DFT results

* chalcopyrite In0.5Ga0.5Sb, gap: own, wavelength: 365, period: 100, width: 30, height: 150: r2SCAN with the gap of VASP's r2SCAN, with independent particles n_film(365 nm) 3.98, optical constant k of the film at 365 nm 2.35
* orthorhombic N2O3Ti3 (space group Cmcm, No. 63), gap: HSE06, wavelength: 365, period: 100, width: 30, height: 150: r2SCAN with the gap of HSE06, with independent particles n_film(365 nm) 3.36, optical constant k of the film at 365 nm 0.34
* monoclinic Ir3MgNbSb3V (space group Cm, No. 8), gap: G0W0, wavelength: 365, period: 100, width: 30, height: 150: r2SCAN with the gap of G₀W₀@r2SCAN, with independent particles n_film(365 nm) 3.63, optical constant k of the film at 365 nm 2.47
* half-Heusler BiCoHf, gap: G0W0, wavelength: 365, period: 100, width: 30, height: 150: r2SCAN with the gap of G₀W₀@r2SCAN, with independent particles n_film(365 nm) 4.14, optical constant k of the film at 365 nm 3.06
* trigonal CdMg2Sb6Sr3Zn3 (space group P31m, No. 157), gap: HSE06, wavelength: 365, period: 100, width: 27, height: 150: r2SCAN with the gap of HSE06, with independent particles n_film(365 nm) 4.05, optical constant k of the film at 365 nm 2.48
* Bi2Se2S (space group R-3m), gap: G0W0, wavelength: 365, period: 100, width: 30, height: 150: r2SCAN with the gap of G₀W₀@r2SCAN, with independent particles n_film(365 nm) 4.73, optical constant k of the film at 365 nm 3.49
* hexagonal GaYZn (space group P63mc, No. 186), gap: HSE06, wavelength: 365, period: 100, width: 30, height: 150: r2SCAN, with independent particles n_film(365 nm) 2.69, optical constant k of the film at 365 nm 2.27
* ScAuSi (space group F-43m), gap: G0W0, wavelength: 365, period: 100, width: 30, height: 150: r2SCAN with the gap of G₀W₀@r2SCAN, with independent particles n_film(365 nm) 3.07, optical constant k of the film at 365 nm 2.98
* tetragonal AsRh4Sc3Te3Ti (space group P-42m, No. 111), gap: G0W0, wavelength: 365, period: 100, width: 30, height: 150: r2SCAN with the gap of G₀W₀@r2SCAN, with independent particles n_film(365 nm) 3.23, optical constant k of the film at 365 nm 2.33
* orthorhombic Ba9O25Pb16S14Se2Ti2Zr6 (space group Fmm2, No. 42), gap: HSE06, wavelength: 365, period: 100, width: 30, height: 150: r2SCAN with the gap of HSE06, with independent particles n_film(365 nm) 3.58, optical constant k of the film at 365 nm 2.38